Simulation summary

orthorhombic Ti3Ni4Ge2Si2 (space group Immm, orthorhombic) was studied in r2SCAN, where its unsigned quadrupole coupling constant (QCC) of Ge equals 36.8 MHz, its highest-frequency Ge NQR line equals 5.95 MHz, its principal EFG component V_zz at the Si site equals -2.18 ×10²¹ V/m² and its Si quadrupolar asymmetry parameter η_Q equals 0.29. tetragonal Zr2TaFe (space group P4mm, tetragonal) was studied in r2SCAN, where its plasma frequency equals 3.66 eV, its root-mean-square Fermi velocity equals 3.39 ×10⁵ m/s, its electrical resistivity times electron MFP equals 13.5 ×10⁻¹⁶ Ω m², its lowest plasma frequency ω_p equals 3.08 eV, its largest principal value of ω_p equals 3.93 eV and its resistivity–mean free path product along the best axis equals 11.6 ×10⁻¹⁶ Ω m². monoclinic MgNi2TeO6 (space group P21/c, monoclinic) was studied in r2SCAN+U, where its hull distance equals 68 meV per atom, its ρ equals 5.81 g/cm³ and its formation energy with SOC equals -1.584 eV/atom. rhombohedral Na4YNp3Se8 (space group R-3m, rhombohedral) was studied in r2SCAN+rVV10, where its 4d-projected electron count per Y site in the occupied bands equals 1.7, its 6d-projected electron count per Np site in the occupied bands equals 2.0, its 5f-projected electron count per Np site in the occupied bands equals 4.2, its occupied Np 5f band center relative to the valence band maximum equals -0.69 eV, its 4p-projected electron count per Se site in the occupied bands equals 4.8 and its occupied Se 4p band center relative to the valence band maximum equals -2.99 eV. monoclinic Tl4CeTe4 (space group C2/m, monoclinic) was studied in HSE06, where its calculated band gap E_g equals 0.86 eV. Within r2SCAN+rVV10, orthorhombic LaSn2Bi2 (space group Cmcm, orthorhombic) is found to have an interband part of Im ε(ω) at a photon energy of 3 eV of 14 and an interband part of Im ε(ω) at a photon energy of 5 eV of 5.3. orthorhombic Ba2RuO3 (space group Immm, orthorhombic) was studied in r2SCAN, where its volume equals 17.6 Å3/atom. Within r2SCAN+rVV10, monoclinic BaAg2GeSe2S2 (space group C2, monoclinic) is found to have a principal EFG component V_zz at the Ag site of -12.7 ×10²¹ V/m², an Ag quadrupolar asymmetry parameter η_Q of 0.63, a principal EFG component V_zz at the Ba site of -3.52 ×10²¹ V/m², a Ba quadrupolar asymmetry parameter η_Q of 0.22, an unsigned quadrupole coupling constant (QCC) of Ba of 20.1 MHz and a highest-frequency Ba NQR line of 10.1 MHz. Within r2SCAN, tetragonal Sr2Pt4ZnSn3 (space group P-4m2, tetragonal) is found to have a principal EFG component V_zz at the Sr site of -0.62 ×10²¹ V/m², a Sr quadrupolar asymmetry parameter η_Q of 0.46, an unsigned quadrupole coupling constant (QCC) of Sr of 4.61 MHz, a highest-frequency Sr NQR line of 0.755 MHz, a principal EFG component V_zz at the Zn site of 3.79 ×10²¹ V/m² and a Zn quadrupolar asymmetry parameter η_Q of 0.00. MnPtZn2 (space group I4/mmm) was studied in r2SCAN, where its calculated E_g (with SOC) equals 0.00 eV. Within r2SCAN + spin-orbit coupling, tetragonal CsRbCaBr4 (space group I4mm, tetragonal) is found to have a spin splitting ΔE_VB of 0.00 meV and a SOC-induced conduction-band spin splitting of 0.00 meV. orthorhombic La2YAu (space group Imm2, orthorhombic) was studied in r2SCAN, where its bandwidth of hyperbolic dispersion equals 0.00 eV and its mean interband ε″ (800–2500 nm) equals 43.